Simulation summary

vdW-DF2 predicts that a sheet of BiSbSTe2 has a mean electron effective mass of 0.11 electron masses.
DFT (PBE) predicts that In$_{2}$SiGeO$_{7}$ in No. 8 has a mean electron effective mass of 0.29 electron masses.